Simulation summary

1. amorphous MoO$_3$ with 4.1 × 10¹⁴ OH/cm² (model of Mo native oxide), reaction O-[C4H12NSi]* + MoCl5 → O-MoCl4* + [C4H12NSi]Cl at a full inhibitor layer of bis(dimethylamino)dimethylsilane (bound by SiMe2(NMe2)2 + H* → SiC4H12N* + C2H7N; 2.0 per nm²), less one molecule per cell,, surface cell area 1.46 nm²: HSE06-D3(BJ)//r2SCAN+rVV10 (remark: not checked against measurements; one patch of a glass that a learned potential made) reaction energy (from the separated reactants to the adsorbed products) -0.50 eV, reaction energy (from the separated reactants to the separated products) 0.41 eV
2. amorphous SiO2 with 4.1 OH per nm², HfCl4 adsorbed on a full inhibitor layer of (dimethylamino)dimethyl(3,3,3-trifluoropropyl)silane (bound by SiMe2(C2H4CF3)(NMe2) + H* → SiC5H10F3* + C2H7N; 2.1 per nm²), 1.45 nm² cell, gas at 10 Pa: transition-state theory on r2SCAN+rVV10 (remark: not checked against measurements; one patch of a glass that a learned potential made; the slab has a lower form; with estimated vibrations) log10 of the equilibrium fractional coverage by the intact molecule, ignoring reactions (250 °C) -6.7
3. clean Ru(0001), HfCl4 adsorbed on a full inhibitor layer of (dimethylamino)dimethyl(octyl)silane (bound by SiMe2(nOct)(NMe2) → SiC12H28N* + ½ H2; 1.9 per nm²), less one molecule per cell,, A = 1.57 nm², P = 10 Pa: transition-state theory on r2SCAN+rVV10 (remark: not checked against measurements; it binds more strongly between the inhibitors; the reference layer relaxed to a lower form; with estimated vibrations) log10 of the equilibrium fractional coverage by the intact molecule, ignoring reactions (250 °C) -8.6
4. wurtzite-type CoO(0001) surface with a bridging OH coverage of 5.7 nm⁻² (model of the native oxide of Co), bis(ethylcyclopentadienyl)ruthenium adsorbed on a full inhibitor layer of 3-hexyne (bound by hexyne + H* → C6H11*; 2.8 per nm²), A = 1.40 nm², P = 10 Pa: transition-state theory on r2SCAN+rVV10 (remark: not checked against measurements; with estimated vibrations) log10 of the equilibrium fractional coverage by the intact molecule, ignoring reactions (250 °C) -8.8
5. bare TiN(100), tricarbonyl(cycloheptatriene)molybdenum adsorbed on a full inhibitor layer of pyridine (bound by pyridine → C5H4N* + ½ H2; 4.5 per nm²), 1.78 nm² cell: r2SCAN+rVV10 (remark: not checked against measurements; its electronic state is in doubt) molecular adsorption energy (negative if bound) -0.61 eV
6. a-Si$_3$N$_4$ slab terminated by NH$_2$ (4.3 nm⁻²) and NH (4.3 nm⁻²), bis(ethylcyclopentadienyl)ruthenium adsorbed on a full inhibitor layer of (3-aminopropyl)triethoxysilane (bound by APTES → SiC9H22NO3* + H*; 1.7 per nm²), less one molecule per cell,, surface cell area 1.16 nm²: transition-state theory on HSE06-D3(BJ)//r2SCAN+rVV10 (remark: not checked against measurements; one patch of a glass that a learned potential made; the slab has a lower form; with estimated vibrations) Arrhenius activation energy of molecular desorption (250 °C) 1.14 eV, log10 of the rate constant of molecular desorption in s⁻¹ (150 °C) 4.6, log10 of the rate constant of molecular desorption in s⁻¹ (250 °C) 7.2, log10 of the rate constant of molecular desorption in s⁻¹ (350 °C) 9.0
7. Cu2O(100) with 5.6 bridging OH per nm² (a model of copper's native oxide), carrying the product of O-H* + Ru(acac)2(CO)2 → O-Ru(acac)(CO)2* + Hacac, reaction Ru(acac)(CO)2* + H2 → RuH(CO)2* + Hacac, A = 1.43 nm², P = 10 Pa: transition-state theory on HSE06-D3(BJ)//r2SCAN+rVV10 (remark: not checked against measurements; a lower path may exist; the precursor's own reaction is doubtful; the reference surface relaxed to a lower form; the surface rearranged as it relaxed) Arrhenius activation energy of the reaction from the adsorbed state (250 °C) 1.34 eV, log10 of the rate constant of the reaction from the adsorbed state in s⁻¹ (250 °C) -0.3, log10 of the reverse rate constant in s⁻¹ (250 °C) -1.9, log10 of the reaction probability per collision (250 °C) -7.5
8. amorphous HfO$_2$ with 6.7×10¹⁴ OH/cm², reaction O-H* + InCp → O-In* + CpH (InCp = (cyclopentadienyl)indium) at a full inhibitor layer of (dimethylamino)trimethylsilane (bound by SiMe3(NMe2) + H* → SiC3H9* + C2H7N; 2.5 per nm²), surface cell area 1.19 nm²: HSE06-D3(BJ)//r2SCAN+rVV10 (remark: not checked against measurements; one patch of a glass that a learned potential made) transition-state energy (relative to the separated reactants) 0.41 eV, activation barrier (from the adsorbed state) 1.16 eV, shift of the transition-state energy by the inhibitor (inhibited less uninhibited surface, each at its best site) 0.49 eV, reaction energy (from the separated reactants to the adsorbed products) -0.55 eV, reaction energy (from the separated reactants to the separated products) 0.02 eV
9. amorphous Al$_2$O$_3$ with 7.2×10¹⁴ OH/cm², reaction [C8H17O3P]H* + MoO2Cl2 → [C8H17O3P]MoO2Cl* + HCl at a full inhibitor layer of octylphosphonic acid (bound by OctPO3H2 → OctPO3H2*; 4.5 per nm²), A = 1.11 nm², P = 10 Pa: transition-state theory on rev-vdW-DF2//r2SCAN+rVV10 (remark: not checked against measurements; a chelated product may be lower; from a constrained structure, not a true saddle; one patch of a glass that a learned potential made; the constraint may raise the top; the products lie above the transition state; the reference layer relaxed to a lower form; the slab has a lower form; with estimated vibrations) log10 of the net rate per site in s⁻¹, ignoring competing reactions (250 °C) -13.0, log10 of the net rate per site in s⁻¹, ignoring competing reactions (400 °C) -10.2, log10 of the net rate per site in s⁻¹, ignoring competing reactions (550 °C) -8.3
10. Ge(100)-(2×1), with one H on each dimer atom, reaction Ge-H* + Si2H6 → Ge-SiH2(SiH3)* + H2, 1.28 nm² cell, gas at 10 Pa: transition-state theory on HSE06-D3(BJ)//r2SCAN+rVV10 (remark: r2SCAN+rVV10 missed its lab check on sticking probabilities; other bonds change too) Arrhenius activation energy of the reaction from the adsorbed state (250 °C) 1.87 eV, log10 of the rate constant of the reaction from the adsorbed state in s⁻¹ (250 °C) -4.8, log10 of the reverse rate constant in s⁻¹ (250 °C) -8.4, log10 of the reaction probability per collision (250 °C) -16.0
11. bare Cu(111), reaction [C5H9O2]* + Ru(tmm)(CO)3 → [C5H9O2]Ru(tmm)(CO)2* + CO (Ru(tmm)(CO)3 = tricarbonyl(trimethylenemethane)ruthenium) at a full inhibitor layer of pivalic acid (bound by tBuCOOH → C5H9O2* + ½ H2; 3.4 per nm²), 1.48 nm² cell, gas at 10 Pa: transition-state theory on optB88-vdW//r2SCAN+rVV10 (remark: not checked against measurements; a higher saddle may lie on the way; an unconfirmed saddle; with estimated vibrations) log10 of the rate constant of the reaction from the adsorbed state in s⁻¹ (250 °C) -14.3
12. amorphous WO$_3$ slab with a surface OH density of 4.1 per nm², modeling the native oxide on tungsten, H2 adsorbed on a full inhibitor layer of ethanol (bound by EtOH + OH* → C2H5O* + H2O; 3.4 per nm²), surface cell area 1.46 nm²: transition-state theory on HSE06-D3(BJ)//r2SCAN+rVV10 (remark: r2SCAN+rVV10 missed its lab check on layers' densities and losses; one patch of a glass that a learned potential made) Arrhenius activation energy of molecular desorption (250 °C) 0.03 eV, log10 of the rate constant of molecular desorption in s⁻¹ (150 °C) 12.3, log10 of the rate constant of molecular desorption in s⁻¹ (250 °C) 12.4, log10 of the rate constant of molecular desorption in s⁻¹ (350 °C) 12.4, log10 of the rate constant of molecular desorption in s⁻¹ (450 °C) 12.4
13. clean Pt(111), reaction Hf(NMe2)4 → C8H23HfN4* + H* (by C-H scission; Hf(NMe2)4 = tetrakis(dimethylamido)hafnium) at a full inhibitor layer of acetic acid (bound by AcOH → C2H3O2* + ½ H2; 7.2 per nm²), less one molecule per cell,, A = 1.67 nm², P = 10 Pa: transition-state theory on rev-vdW-DF2//r2SCAN+rVV10 (remark: not checked against measurements; a product has no bond to the surface, and might desorb; from a constrained structure, not a true saddle; with estimated vibrations) log10 of the reverse rate constant in s⁻¹ (250 °C) 10.5
14. W(110) with a (2×1) array of threefold-coordinated O adatoms at a coverage of 0.5 ML, MoCl5 adsorbed, A = 1.13 nm², P = 10 Pa: transition-state theory on rev-vdW-DF2//r2SCAN+rVV10 (remark: not checked against measurements) log10 of the equilibrium fractional coverage by the intact molecule, ignoring reactions (250 °C) 0.0
15. clean Mo(110), reaction MoO2Cl2 → MoOCl2* + O* at a full inhibitor layer of CF3C2H4SH (bound by CF3C2H4SH → C3H4SF3* + ½ H2; 5.9 per nm²), less one molecule per cell,, A = 1.54 nm², P = 10 Pa: transition-state theory on optB88-vdW//r2SCAN+rVV10 (remark: not checked against measurements; from a constrained structure, not a true saddle; other bonds change too; the inhibitors move aside, over an unknown barrier; the reference layer relaxed to a lower form; the top may be a constrained point on the way into the layer; with estimated vibrations) log10 of the net rate per site in s⁻¹, ignoring competing reactions (250 °C) -5.8, log10 of the net rate per site in s⁻¹, ignoring competing reactions (400 °C) -4.6, log10 of the net rate per site in s⁻¹, ignoring competing reactions (550 °C) -3.8
16. hydroxylated rutile SnO$_2$ (110) slab with 4.7 terminal OH/nm² and 4.7 bridging OH/nm², bis(ethylcyclopentadienyl)ruthenium adsorbed, A = 1.29 nm², P = 10 Pa: transition-state theory on HSE06-D3(BJ)//r2SCAN+rVV10 (remark: not checked against measurements; an electron probably moves on adsorption; sensitive to the slab's thickness) log10 of the equilibrium fractional coverage by the intact molecule, ignoring reactions (250 °C) -5.5
17. clean Ta(110), tricarbonyl(trimethylenemethane)ruthenium adsorbed, surface cell area 1.23 nm²: optB88-vdW//r2SCAN+rVV10 (remark: not checked against measurements; the adsorbed molecule has a nearly broken bond) molecular adsorption energy (negative if bound) -6.72 eV
18. amorphous Ta$_2$O$_5$ with 4.7×10¹⁴ OH/cm², reaction O-H* + SiMe3(NMe2) → O-SiMe3* + HNMe2 (SiMe3(NMe2) = (dimethylamino)trimethylsilane), surface cell area 1.27 nm²: r2SCAN+rVV10 (remark: one patch of a glass that a learned potential made; the slab has a lower form) zero-point correction to the transition-state energy (relative to the separated reactants) 0.18 eV
19. bare (110) face of NiAl, reaction MoO2Cl2 → MoOCl2* + O* at a full inhibitor layer of butanethiol (bound by BuSH → C4H9S* + ½ H2; 6.5 per nm²), A = 0.92 nm², P = 10 Pa: transition-state theory on optB88-vdW//r2SCAN+rVV10 (remark: not checked against measurements; from a constrained structure, not a true saddle; includes a rearrangement of the surface; the inhibitors move aside, over an unknown barrier; the top may be a constrained point on the way into the layer; with estimated vibrations) log10 of the rate constant of the reaction from the adsorbed state in s⁻¹ (400 °C) -2.2